Simulation summary

ordered Hf1.5Zr1.5Ru2Ir in No. 51, SL with (m, n) = (2, 2) / r2SCAN meta-GGA / average distance d_avg from Zr to the 8 nearest atoms: 2.851 Å